Simulation summary

At the r²SCAN+rVV10 level, AlFeSb (space group P3m1) shows a ρ_calc of 5.52 g/cc, a decomposition energy ΔEd (compound minus competing phases) of 161 meV per atom, a cohesive energy of 3.85 eV/atom and a total density of states (TDOS) at EF of 0.36 per eV per atom.
At the r2SCAN meta-GGA level, La3Co8Tl2 (space group P-3m1) shows a ρ_calc of 8.54 g/cc, a decomposition energy ΔEd (compound minus competing phases) of 236 meV per atom, a cohesive energy of 4.09 eV/atom and a total density of states (TDOS) at EF of 0.73 per eV per atom.
At the r2SCAN meta-GGA level, Hf₂O₅Zn (space group Cmcm) shows a ρ_calc of 7.81 g/cc, a decomposition energy ΔEd (compound minus competing phases) of 84 meV per atom and a cohesive energy of 6.73 eV/atom.
At the r2SCAN meta-GGA level, C₂PtS₂Sr₅ (space group Cm) shows a ρ_calc of 4.23 g/cc, a decomposition energy ΔEd (compound minus competing phases) of 79 meV per atom, a cohesive energy of 4.75 eV/atom and a total density of states (TDOS) at EF of 0.19 per eV per atom.
At the r²SCAN+rVV10 level, As₃SbTh₃ (space group P-4) shows a ρ_calc of 9.43 g/cc, a decomposition energy ΔEd (compound minus competing phases) of 29 meV per atom and a cohesive energy of 5.83 eV/atom.
According to r²SCAN+rVV10, Ag₂Nb₂S₅ (space group P2₁/m) has a ρ_calc of 5.48 g/cc, a decomposition energy ΔEd (compound minus competing phases) of 24 meV per atom, a cohesive energy of 4.77 eV/atom and a total density of states (TDOS) at EF of 0.08 per eV per atom.
At the r²SCAN+rVV10 level, MoSe4 (space group P1) shows a ρ_calc of 5.77 g/cc, a decomposition energy ΔEd (compound minus competing phases) of 21 meV per atom and a cohesive energy of 3.79 eV/atom.
At the r2SCAN meta-GGA level, Ca₃IrO₅ (space group C2/c) shows a ρ_calc of 5.38 g/cc, a decomposition energy ΔEd (compound minus competing phases) of 95 meV per atom and a cohesive energy of 5.46 eV/atom.
According to r²SCAN+U, Cu₂O₃V (space group C2/m) has a ρ_calc of 5.29 g/cc and a decomposition energy ΔEd (compound minus competing phases) of 56 meV per atom.
According to r²SCAN+rVV10, FeSe₃Sn (space group P-1) has a ρ_calc of 5.58 g/cc, a decomposition energy ΔEd (compound minus competing phases) of 17 meV per atom, a cohesive energy of 3.71 eV/atom and a total density of states (TDOS) at EF of 0.08 per eV per atom.
According to r2SCAN meta-GGA, GeTaW₂ (space group Ama2) has a ρ_calc of 16.37 g/cc, a decomposition energy ΔEd (compound minus competing phases) of 142 meV per atom, a cohesive energy of 6.97 eV/atom and a total density of states (TDOS) at EF of 0.38 per eV per atom.
According to r²SCAN+rVV10, Li2IrTeSe5 (space group P21/m) has a ρ_calc of 5.66 g/cc, a decomposition energy ΔEd (compound minus competing phases) of 36 meV per atom and a cohesive energy of 3.58 eV/atom.
At the r2SCAN meta-GGA level, AtCu₂I (space group I-42d) shows a ρ_calc of 6.70 g/cc.
According to r2SCAN meta-GGA, CMn₃Sn (space group Pm-3m) has a ρ_calc of 7.17 g/cc, a decomposition energy ΔEd (compound minus competing phases) of -27 meV per atom, a cohesive energy of 4.21 eV/atom and a total density of states (TDOS) at EF of 0.77 per eV per atom.
At the r²SCAN+U level, Co₃CuO₄ (space group Cmcm) shows a ρ_calc of 6.46 g/cc.
At the r²SCAN+rVV10 level, Y2ZrN2S2 (space group P2/c) shows a ρ_calc of 4.73 g/cc, a decomposition energy ΔEd (compound minus competing phases) of 31 meV per atom and a cohesive energy of 6.50 eV/atom.